At the HSE06@PBE level, a monoclinic In4GaP4As(010) slab (Cm) (4.1 Å thick film) shows a computed smallest direct gap of 2.308 eV. At the AM05 level, the (010) face of orthorhombic TiSi (titanium monosilicide) (Cmmm) (10.5 Å thick film) shows a work function of 3.35 eV. At the r2SCAN meta-GGA level, a neutral vacant Hf site in tetragonal HfTiN2 (P4/mmm) (32-site supercell) shows a mean outward shift of the defect site's first shell of neighbours of 0.031 Å and a largest shift of a host atom of 0.117 Å. According to vdW-DF-C09, the (010) surface of WTiO4 (Cmmm) (3.5 Å film) has a surface energy of 1.50 J/m2. At the PET-OMat-S (machine-learned potential) level, monoclinic In6AlGaN8 (Cm) shows a highest zone-centre vibration of the computed cell of 573.0 cm⁻¹. According to GGA-PBE, a substitutional Al impurity at the Si site in tetragonal tungsten disilicide (I4/mmm) (1 out of 18) has a lattice constant a of 3.228 Å, a lattice constant c of 7.906 Å, a mean distance from the doped site to its 10 nearest neighbours of 2.653 Å and a change in volume per atom of 0.574 %. According to r2SCAN meta-GGA, Ga5AlN6 (P31m) has a volume of 11.3 Å³/atom. According to GGA-PBE, the (100) surface of rutile HfO2 (P42/mnm) (4.9 Å film) has a mean distance to the nearest neighbour of 1.979 Å, a distance between the film's outermost nuclei of 4.342 Å and a shortest distance between two atoms of 1.973 Å.